Within TM, Bi substituting for Se in Mg2CdHgSe4 (I-42m) (1 in 16) (remark: doubtful) is found to have a net spin moment of the cell of 0.333 μB and a largest spin moment on one atom of 0.115 μB. I substituting for S (5-fold site) in RbAlS2 (Ama2) (1 in 16) was studied in r²SCAN, where its net spin moment of the cell equals 1 μB and its largest spin moment on one atom equals 0.138 μB. Within optB86b-vdW, Pt substituting for Bi in rhombohedral BiFeO3 (R3c) (1 in 8) is found to have a net spin moment of the cell of 0.998 μB and a largest spin moment on one atom of 3.635 μB. The point defect In_{Mg} in cubic MgTiF6 (Fm-3m) (1 in 4) was studied in v2-sregTM, where its net spin moment of the cell equals 1 μB and its largest spin moment on one atom equals 0.303 μB. A neutral O vacancy (next to 3 Mo) in Ni2Mo3O8 (P63mc) (26-atom cell) was studied in r²SCAN, where its net spin moment of the cell equals 8 μB and its largest spin moment on one atom equals 1.665 μB. Within GGA-PBEsol, the point defect Cl_{O} (next to 3 Lu) in hexagonal Y2LuScO6 (P-6m2) (1 in 18) (remark: doubtful) is found to have a net spin moment of the cell of 0.375 μB and a largest spin moment on one atom of 0.021 μB. Within GGA-PBEsol, the point defect Ag_{Pt} in tetragonal Cs3PtH5 (P4/mbm) (1 in 4) is found to have a net spin moment of the cell of 0.999 μB and a largest spin moment on one atom of 0.181 μB. Within DD-PBE0, a neutral Cd vacancy in Cs2CaCd2S4 (C2/m) (36-atom cell) (remark: doubtful) is found to have a net spin moment of the cell of 2 μB. The neutral point defect V_{Ti} in trigonal Ba3Ti2MnO9 (P-3m1) (30-atom cell) was studied in BLYP, where its net spin moment of the cell equals 6.014 μB and its largest spin moment on one atom equals 2.493 μB. The point defect Fe_{Sc} (site 2 of 2) in rhombohedral Sc2PbZrO6 (R3) (1 in 8) was studied in optPBE-vdW, where its net spin moment of the cell equals 5 μB and its largest spin moment on one atom equals 3.939 μB. Within DD-r²SCANH, Hf substituting for La in Cs2LaLuS4 (P-3m1) (1 in 4) (remark: doubtful) is found to have a net spin moment of the cell of 0.500 μB and a largest spin moment on one atom of 0.075 μB. Within r²SCAN, the point defect Co_{Al} in cubic AlN (F-43m) (1 in 27) is found to have a net spin moment of the cell of 4 μB and a largest spin moment on one atom of 2.718 μB. Within SOGGA11, the point defect S_{Br} (next to 1 Mn) in tetragonal Rb2MnBr4 (I4/mmm) (1 in 16) is found to have a net spin moment of the cell of 1 μB and a largest spin moment on one atom of 4.418 μB. Within LDA, the neutral point defect V_{Na} (site 2 of 2) in rhombohedral Na2LiTlCl6 (R3) (40-atom cell) (remark: doubtful: the moment doesn't fit the electron count, so bands are partly filled on this k-mesh) is found to have a net spin moment of the cell of 0.688 μB and a largest spin moment on one atom of 0.055 μB. The point defect As_{Se} (next to 4 Ca) in orthorhombic BaCa2MgSe4 (Cmcm) (1 in 16) was studied in r²SCAN, where its net spin moment of the cell equals 1 μB and its largest spin moment on one atom equals 0.547 μB. The point defect Si_{Ga} (site 3 of 3) in tetragonal InGaP2 (P-4m2) (1 in 8) was studied in HSE06 (remark: doubtful), where its net spin moment of the cell equals 0.000 μB and its largest spin moment on one atom equals 0.000 μB.